Calculated properties

| Compound | Symmetry | System | Theory | Maximum single-axis long-lived local moment of the paramagnetic phase from DMFT [μ_B] |
|---|---|---|---|---|
| AlVBO4 | Pnma, orthorhombic | double counting: following, bands: r2scan, kelvin: 600 | r2SCAN+DMFT at 600 K, paramagnetic | 2.96 |